Simulation summary

We ran ωB97X-D3(BJ) on gaseous RhI4⁺ (triplet, rearranged, cation of: rhodium tetraiodide) (remark: a ground state's spin is unsure) and found that its shortest rhodium–iodine distance is 2.558 Å.